Computed values

Ag2AlBO4 (space group I-4) by derived from AMSET without the carriers' screening of phonons (r2SCAN's bands fitted to HSE06's, with spin-orbit coupling), and from the phonons' Boltzmann equation (r2SCAN) → dimensionless figure of merit at 900 K, optimised over electron concentration, with the phonon thermal conductivity scaled from 300 K 0.23
ordered HgAs1.5P0.5 (space group P21), (111) facet by DFT (r2SCAN) (remark: may be polar) → surface energy γ 0.4 J/m^2
AgGa2Si2AsP4 (space group P1) by DFT (r2SCAN) → formation energy from the elements -0.3 eV atom⁻¹
NiGa2 (space group Fm-3m), spin-orbit: if heavy by linear response in r2SCAN → r2SCAN electron-phonon coupling constant λ including any spin-orbit correction 0.42